Computed values

| compound | case | method | remark | result |
|---|---|---|---|---|
| (0001) surface of AlN with three fluorine atoms for every four outermost aluminum atoms | surface Al atom (bonded to 3 N and F; 1.8 Å below the adsorbate-free surface's top heavy atom; Al-N 1.86 to 1.92 Å, Al-F 1.92 Å; one of 2 alike) beside reacted HCl (split into Cl (on Al) and H (on F)), areal coverage of 1.00 per square nanometer | r²SCAN ΔSCF on r²SCAN+rVV10 geometries | its lab check passed, but had no case like this; the slab has an unscreened polarization field; other products may be lower | core-hole screening contribution to the Al 2p3/2 BE shift relative to the substrate signal 0.29 eV |
| the reaction CH3I* → CH3* + I* on Si-terminated IrSi(011) (axes b < a < c) | - | optB88-vdW//rev-vdW-DF2 | the same calculation in rev-vdW-DF2 missed its lab check | forward activation barrier from the adsorbed reactant 0.56 eV; apparent activation energy relative to the gas-phase reactant -0.10 eV |
| aqueous conversion of [Ni(NH3)3(OH)(H2O)2]⁺ (octahedral, triplet) to [Ni(NH3)3(OH)]⁺ (square planar, singlet) | H₂O(l) used to balance the equation | LC-ωPBE-D3(BJ)/SMD//B3LYP-D4 with no outer waters | not checked against measurements | standard Gibbs free energy change at 25 °C -5.9 kJ mol⁻¹ |
| Ti(OH)3 + Cl channel of gas-phase TiCl(OH)3 dissociation | - | ωB97M-V//ωB97X-D3(BJ) | not checked against measurements | D_0 4.06 eV |
| the reaction Al(N(CH3)2)(Cp)* → Al(N(CH3)2)* + (Cp)* on Al/Rh-terminated RhAl(110) | - | r²SCAN+rVV10//rev-vdW-DF2 | the same calculation in rev-vdW-DF2 missed its lab check; no saddle, and the path may rise further; the top lies below the separated reactants or products | ΔE_max of the proposed path vs. adsorbed reactant -0.14 eV |
| water-induced Ge–O bond scission in aqueous GeCl(OH)2-OGeH3 (a molecular model of GeO2) | extra explicit H2O: 3, medium: pure water, mechanism: associative | LC-ωPBE-D3(BJ)/SMD//B3LYP-D4 | this method missed its lab check | Δ‡G at 25 °C (greatest increase from the reactants or any preceding local minimum) 32.3 kJ mol⁻¹; log10(k_Eyring/s⁻¹) per bond at 25 °C in pure water 7.1 |
| aqueous-phase scission of the silicon–nitrogen bond in Si(CH3)2(NH2)-NHSiH3 (a molecular model for SiCN) by H3PO4 | explicit solvation by 3 further H2O, 1 mol dm⁻³ etchant, by an associative mechanism | ωB97M-V/C-PCM//B3LYP-D4 | this method missed its lab check; ωB97M-V's Si-N barriers are far below those from measured etch rates | Δ‡G at 25 °C (greatest increase from the reactants or any preceding local minimum) 28.9 kJ mol⁻¹; log10 of the per-bond transition state theory rate in s⁻¹ at 25 °C in 1 M etchant 7.7 |
| the reaction Rh(acac)(CO)2* + O* → Rh(CH3C(O)CHC(CH2)O)(CO)2* + OH* on Rh(111) | acac: acetylacetonate | rev-vdW-DF2 | the barrier may be too low, as DFT didn't follow the whole path | stretched C-H bond length in the TS geometry (bond breaking) 1.48 Å; length of the forming H-O bond in the transition state 1.14 Å; magnitude of the imaginary frequency at the transition state in the rigid-slab approximation 882 cm^-1; transition-state net Bader charge of the adsorbate -1.06 e; ZPE correction to the forward barrier -0.13 eV |
| Ru adatom on free-standing monolayer 2H-WSe2 | - | r²SCAN+rVV10 | the same atoms are lower as another defect; not checked against measurements | formation enthalpy of the neutral defect relative to hcp Ru 4.49 eV |
| amorphous InZnO_x (In/Zn = 1/3) | Zn atom (bonded to 5 O; 3.41 Å from the defect) at an O vacancy holding one H (charge -1; as H on metal; the missing O was bonded to 1 In and 3 Zn; nearest metals Zn at 1.5 Å, Zn at 1.7 Å, Zn at 1.8 Å, Zn at 2.6 Å and Zn at 2.9 Å) | HSE06 on r²SCAN geometries | such values missed their lab check; a learned potential made the glass; metals trap two of the electrons, and in HSE06 such forms are almost never as stable as charge +1 | ⁶⁷Zn quadrupolar coupling constant C_Q 10.2 MHz |
| adsorption system of Br2 on hydroxylated Al2O3(0001) (α phase), 15.3 bridging OH nm^-2 | intact molecule, surface coverage 0.73 nm^-2 | RPBE-D3//r²SCAN+rVV10 | not checked against measurements | adsorption energy, defined as E(adsorbate/surface) − E(surface) − E(free adsorbate) -0.76 eV |
| 3-layer WS2 nanosheet with AbA CaC AbA interlayer registry | stacking sequence read from the bottom up, capital letters denote anions | rev-vdW-DF2 | not checked against measurements | atom-averaged electrostatic potential of layer 2 minus that of layer 1 (counting from the bottom) 68.3 mV; atom-averaged electrostatic potential of layer 3 minus that of layer 2 (counting from the bottom) -68.3 mV |
| β-Si3N4(0001) with 6.0 NH2 and 6.0 NH per nm² | reaction N-AlMe2* + NH3 → N-AlMe(NH2)* + CH4 (co-reactant's ligand exchange; following N-H* + AlMe3 → N-AlMe2* + CH4; the grafted Al is bonded to one N and two NH2 of the surface), 1.50 nm² cell | ωB97M-V//r²SCAN+rVV10 | r2SCAN+rVV10 missed its lab check on barriers | activation barrier from the adsorbed state 1.77 eV; energy of the transition state above the separated reactants 1.40 eV; reverse barrier from the adsorbed products 2.37 eV |
| amorphous In-Zn oxide (In:Zn = 1:5) | Zn atom (bonded to 4 O; 2.93 Å from the defect) at an O vacancy holding two H (charge 0; as two H on metals; the missing O was bonded to 1 In and 3 Zn; nearest metals Zn at 2.0 Å, Zn at 2.1 Å, In at 2.4 Å, Zn at 2.6 Å and Zn at 2.6 Å) | r²SCAN | such values missed their lab check; a learned potential made the glass | ⁶⁷Zn quadrupolar coupling constant C_Q 16.5 MHz; quadrupolar asymmetry parameter ηQ 0.83 |
| gas-phase ion-pair formation e⁻ + AgCl(CNMe) → AgCl⁻ + CNMe⁺ + e⁻ | CNMe: methyl isocyanide | ωB97M-V//ωB97X-D3(BJ) | not checked against measurements | reaction threshold energy from thermochemistry at 0 K 11.55 eV |
| reduction half-reaction [Ru(C3H2O4)(H2O)4]⁺ + e⁻ → [Ru(C3H2O4)(H2O)4] in water | ligand, in any protonation state: malonate | PBE0-D3(BJ)/SMD//B3LYP-D4 with no outer waters and a literature proton hydration energy | the same calculation in ωB97M-V/SMD missed its lab check; the method's mean absolute error on like measurements is 0.38 V | standard potential E° vs. SHE 0.09 V |